Simulation summary

Si (silicon), C$_\text{i}$–O$_\text{i}$ complex, charge 0, Cs symmetry, local vibrational mode: the 3rd highest of 5 by PBEsol at r2SCAN's lattice => harmonic vibrational frequency (64-site supercell, single k-point) 726 cm^-1
diamond-cubic Ge in Fd-3m, interstitial H, at the measured lattice, charge -1, C3v symmetry, local vibrational mode: the 2nd highest of 2, a bend or wag of H across its bond to Ge, 2-fold degenerate by HSE06 hybrid DFT (remark: the cell may be too small) => harmonic vibrational frequency (64-site supercell, single k-point) 819 cm^-1
α-Al$_2$O$_3$(0001) (hydroxylated, bridging OH: 15.3 nm⁻²), band of the O-H stretch of OH bonded to two Al (the higher in wavenumber of 2 such; 3 modes per cell) at the reacting site before the step O-H* + MoCl5 → O-MoCl4* + HCl, 1.4 nm² cell by rev-vdW-DF2 (remark: such values missed their lab check in r2SCAN+rVV10) => mean harmonic wavenumber weighted by IR intensity 3732 cm^-1
β-Si$_3$N$_4$(0001) surface terminated with 6.0 NH$_2$ and 6.0 NH per nm², band of the bend of NH bonded to two Si (one mode per cell) at the reacting site after the step N-H* + Hf(OMe)4 → N-Hf(OMe)3* + MeOH, 1.5 nm² cell by rev-vdW-DF2 (remark: such values missed their lab check in r2SCAN+rVV10; the product may have lower forms) => harmonic frequency 1132 cm^-1
NH$_2$/H-terminated AlN(10$\bar{1}$0) (one NH$_2$ on each surface Al, one H on each surface N), band of the symmetric N-C stretch of CH3 bonded to N (mixed with the rock of CH3 bonded to N; 3 modes per cell) at the reacting site after the step N-H* + Hf(NMe2)4 → N-Hf(NMe2)3* + HNMe2, 0.9 nm² cell by rev-vdW-DF2 (remark: the product may have lower forms) => mean harmonic wavenumber weighted by IR intensity 944 cm^-1
4H-SiC in P63mc, C on Si's site next to interstitial H, 4H polytype, charge +1, Cs symmetry, local vibrational mode: the highest of 6, mainly a stretch of C-H by r2SCAN meta-GGA => harmonic vibrational frequency 3008 cm^-1, harmonic vibrational frequency (96-site supercell, single k-point) 2964 cm^-1, harmonic vibrational frequency of the deuterated defect (H → D) 2201 cm^-1, harmonic wavenumber for ¹²C → ¹³C isotopic substitution at a site 1.09 Å from the H atom of the defect 3000 cm^-1
GaN (gallium nitride), Si$_\text{N}$ center, charge 0, Cs but nearly C3v symmetry, local vibrational mode: the 2nd highest of 3, in a phonon gap by r2SCAN meta-GGA (remark: its lab check passed, but had no case like this) => harmonic vibrational frequency 442 cm^-1, harmonic frequency with the defect's ²⁸Si replaced by ³⁰Si 433 cm^-1
zinc-blende GaAs in F-43m, B on Ga's site next to interstitial H, charge 0, C3v symmetry, local vibrational mode: the highest of 4, mainly a stretch of B-H by RPBE at r2SCAN's lattice => harmonic vibrational frequency (64-site supercell, single k-point) 1983 cm^-1
amorphous SiO$_2$ with 4.1 OH/nm², band of the torsion of OH bonded to Si (one mode per cell) at the reacting site before the step O-H* + O-SiMe2(NMe2)* → (O)2SiMe2* + HNMe2 (earlier: SiMe2(NMe2)2 binds at O-H and loses NMe2 as HNMe2), 1.5 nm² cell by DFT (PBEsol) (remark: such values missed their lab check in r2SCAN+rVV10; one small patch, and a learned potential made the glass) => harmonic frequency 919 cm^-1
gaseous NiBr2⁺, doublet, rearranged, cation of: nickel dibromide by ωB97X-D3(BJ) (remark: a ground state's spin is unsure) => harmonic vibrational wavenumber (mode 1 of 3, in increasing order) 111 cm^-1, harmonic vibrational wavenumber (mode 2 of 3, in increasing order) 258 cm^-1, harmonic vibrational wavenumber (mode 3 of 3, in increasing order) 319 cm^-1
gaseous ReOCl⁺, quartet, cation of: chlorooxorhenium by ωB97X-D3(BJ) => harmonic vibrational wavenumber (mode 1 of 3, in increasing order) 165 cm^-1, harmonic vibrational wavenumber (mode 2 of 3, in increasing order) 486 cm^-1, harmonic vibrational wavenumber (mode 3 of 3, in increasing order) 1124 cm^-1
zinc-blende InP in F-43m, Be on In's site next to interstitial H, charge 0, C3v symmetry, local vibrational mode: the 4th highest of 7 found about its light atoms, mostly of atoms other than the defect's H and Be by r2SCAN meta-GGA (remark: further local modes may be missing; may lie within the host's longitudinal optical band) => harmonic vibrational frequency 346 cm^-1
gaseous InHCl2⁺, doublet, cation of: dichlorohydridoindium by ωB97X-D3(BJ) => harmonic vibrational wavenumber (mode 1 of 6, in increasing order) 194 cm^-1, harmonic vibrational wavenumber (mode 2 of 6, in increasing order) 202 cm^-1, harmonic vibrational wavenumber (mode 3 of 6, in increasing order) 388 cm^-1, harmonic vibrational wavenumber (mode 4 of 6, in increasing order) 403 cm^-1, harmonic vibrational wavenumber (mode 5 of 6, in increasing order) 413 cm^-1, harmonic vibrational wavenumber (mode 6 of 6, in increasing order) 2056 cm^-1
clean Si0.25Ge0.75(001)-2×1, band of the symmetric Ge-H stretch of GeH3 bonded to Si (one mode per cell) at the reacting site after the step GeH4(g) → GeH3* + H* (at the two atoms of one dimer (bare Si and bare Si)), 2.5 nm² cell by rev-vdW-DF2 (remark: the product may have lower forms) => harmonic frequency 2024 cm^-1
gaseous HfOBr⁻, singlet, anion of: bromooxohafnium by ωB97X-D3(BJ) => harmonic vibrational wavenumber (mode 1 of 3, in increasing order) 113 cm^-1, harmonic vibrational wavenumber (mode 2 of 3, in increasing order) 209 cm^-1, harmonic vibrational wavenumber (mode 3 of 3, in increasing order) 915 cm^-1
beta-gallium oxide, N$_\text{O}$–H$_\text{i}$ complex, charge 0, at a 3-fold site of O, Cs symmetry, local vibrational mode: the highest of 3, mainly a stretch of N-H by HSE06 at r2SCAN's lattice => harmonic vibrational frequency 3257 cm^-1
(001) facet of monoclinic HfO$_2$ hydroxylated to 7.6 bridging OH sites per nm², band of the O-H stretch of hydrogen-bonded OH bonded to two Hf (the higher in wavenumber of 2 such; one mode per cell) at the reacting site after the step O-H* + SiMe3(NMe2) → O-SiMe3* + HNMe2, 1.1 nm² cell by DFT (PBEsol) (remark: such values missed their lab check in r2SCAN+rVV10; the product may have lower forms) => harmonic frequency 3060 cm^-1
gaseous RuOI, name: iodooxoruthenium by ωB97X-D3(BJ) (remark: a ground state's spin is unsure) => harmonic vibrational wavenumber (mode 1 of 3, in increasing order) 128 cm^-1, harmonic vibrational wavenumber (mode 2 of 3, in increasing order) 251 cm^-1, harmonic vibrational wavenumber (mode 3 of 3, in increasing order) 1016 cm^-1
gaseous NCl3⁻, doublet, much stretched, anion of: nitrogen trichloride by ωB97X-D3(BJ) => harmonic vibrational wavenumber (mode 1 of 6, in increasing order) 86 cm^-1, harmonic vibrational wavenumber (mode 2 of 6, in increasing order) 105 cm^-1, harmonic vibrational wavenumber (mode 3 of 6, in increasing order) 164 cm^-1, harmonic vibrational wavenumber (mode 4 of 6, in increasing order) 325 cm^-1, harmonic vibrational wavenumber (mode 5 of 6, in increasing order) 659 cm^-1, harmonic vibrational wavenumber (mode 6 of 6, in increasing order) 713 cm^-1
gaseous CClI, name: chloroiodomethylene by ωB97X-D3(BJ) => harmonic vibrational wavenumber (mode 1 of 3, in increasing order) 235 cm^-1, harmonic vibrational wavenumber (mode 2 of 3, in increasing order) 582 cm^-1, harmonic vibrational wavenumber (mode 3 of 3, in increasing order) 813 cm^-1
2H-tungsten diselenide in P6$_3$/mmc, No. 194, P$_\text{Se}$–H$_\text{i}$ complex, 2H polytype, at the measured lattice, charge 0, C3v symmetry, local vibrational mode: the 2nd highest of 4, a bend or wag of H across its bond to P, 2-fold degenerate by r2SCAN meta-GGA => harmonic vibrational frequency 640 cm^-1, wavenumber ν̃ in the harmonic approximation from the smaller displacement set of the XC functional comparison 642 cm^-1, harmonic vibrational frequency of the deuterated defect (H → D) 476 cm^-1
m-zirconia, Si$_\text{Zr}$–H$_\text{i}$ complex, charge -1, C1 symmetry, local vibrational mode: the 2nd highest of 6, a bend or wag of H across its bond to Si by RPBE at r2SCAN's lattice (remark: its lab check passed, but had no case like this) => harmonic vibrational frequency 945 cm^-1
gaseous CFBrI, name: bromofluoroiodomethyl radical by ωB97X-D3(BJ) => harmonic vibrational wavenumber (mode 1 of 6, in increasing order) 149 cm^-1, harmonic vibrational wavenumber (mode 2 of 6, in increasing order) 291 cm^-1, harmonic vibrational wavenumber (mode 3 of 6, in increasing order) 355 cm^-1, harmonic vibrational wavenumber (mode 4 of 6, in increasing order) 436 cm^-1, harmonic vibrational wavenumber (mode 5 of 6, in increasing order) 834 cm^-1, harmonic vibrational wavenumber (mode 6 of 6, in increasing order) 1182 cm^-1
HfZrO$_4$ (HZO) in Pc, No. 7, Ti$_\text{Hf}$–H$_\text{i}$ complex, polar orthorhombic phase, Hf and Zr in alternate (001) planes, charge +1, C1 symmetry, local vibrational mode: the 2nd highest of 2, a bend or wag of H across its bond to O by r2SCAN meta-GGA => harmonic vibrational frequency 927 cm^-1, harmonic vibrational frequency with ¹⁸O substituted for ¹⁶O at an O site 0.97 Å from the defect H atom 926 cm^-1
gaseous MgI2⁺, doublet, cation of: magnesium diiodide by ωB97X-D3(BJ) => harmonic vibrational wavenumber (mode 1 of 3, in increasing order) 93 cm^-1, harmonic vibrational wavenumber (mode 2 of 3, in increasing order) 297 cm^-1, harmonic vibrational wavenumber (mode 3 of 3, in increasing order) 365 cm^-1
gaseous PH2⁻, singlet, anion of: phosphorus dihydride by ωB97X-D3(BJ) => harmonic vibrational wavenumber (mode 1 of 3, in increasing order) 1103 cm^-1, harmonic vibrational wavenumber (mode 2 of 3, in increasing order) 2330 cm^-1, harmonic vibrational wavenumber (mode 3 of 3, in increasing order) 2331 cm^-1
bare Cu(111), band of the rock of CH3 bonded to C (mixed with the C-C stretch of CH3 bonded to C; one mode per cell) at the reacting site after the step EtSH → SEt* + H* (EtSH dissociates at a bond to H), 0.9 nm² cell by rev-vdW-DF2 (remark: such values missed their lab check in r2SCAN+rVV10; the product may have lower forms) => harmonic frequency 948 cm^-1
hydroxyl-terminated wurtzite-type ZnO(10$\bar{1}$0) with 3.0 terminal and 3.0 bridged OH per nm² plus 3.0 coadsorbed H$_2$O per nm², band of the scissor of OH2 bonded to Zn (4 modes per cell), 1.3 nm² cell by r2SCAN+rVV10 (remark: such values missed their lab check in r2SCAN+rVV10) => mean harmonic wavenumber weighted by IR intensity 1689 cm^-1, ν̃_harm with H replaced by ²H 1227 cm^-1
gaseous InHCl⁻, singlet, anion of: chlorohydridoindium by ωB97X-D3(BJ) => harmonic vibrational wavenumber (mode 1 of 3, in increasing order) 227 cm^-1, harmonic vibrational wavenumber (mode 2 of 3, in increasing order) 496 cm^-1, harmonic vibrational wavenumber (mode 3 of 3, in increasing order) 1272 cm^-1